Computed values

According to MACE-MPA-0+D3(BJ) (machine-learned potential), orthorhombic InGa₃P₃As (Amm2) (+1% [001] uniaxial strain) has a volume of 22.3 Å³ per atom.
According to r2SCAN, orthorhombic Ta₃Nb₂W (Cmmm) has a volume of 17.6 Å³ per atom.
According to SG4, Ag2CdGeSeTe3 (Cm) (+1% uniaxial strain along [100]) (remark: doubtful: the gap is so narrow that the bands may be crossed or inverted) has a calculated smallest direct gap of 0.111 eV.
At the PBEsol level, cubic LiNbIrIn (F4̄3m) shows a bulk modulus of 170 GPa.
According to r2SCAN, rhombohedral Zn₅S₃SeTe (R3m) ((101̄0) biaxial strain, ε∥ = +3%, ε⊥ = 0) has a calculated smallest direct gap of 0.410 eV.
At the MS1 level, cubic Mg₄P₆Sb₁₂S (I4̄3m) shows a volume of 32.3 Å³ per atom.
At the PBEsol level, orthorhombic SrCa₃Te₃S (Amm2) shows a bulk modulus of 43 GPa.
According to GAM, tetragonal Zn₄SeSPo₂ (I4̄) (+3% [110] uniaxial strain) has an energy relative to the unstrained cell of 3.630 meV/atom and a uniaxial stress, positive in tension of 1.418 GPa.
According to HISS, cubic trihafnium tetranitride (+1.5% [110] uniaxial strain) (remark: without LO-TO splitting) has a highest zone-center phonon frequency of 734 cm⁻¹.
At the r2SCAN level, monoclinic Fr₂Ga₂As₂O (C2/m) shows a lowest optical phonon at the zone centre (negative if imaginary) of 37.70 cm⁻¹.
According to HSE06, tetragonal Sr₃AsFBr₂ (P4/mmm) has a calculated band gap of 2.35 eV.
At the AM05 level, hexagonal TiNi₂Si (P6₃/mmc) shows a formation energy of -0.75 eV per atom.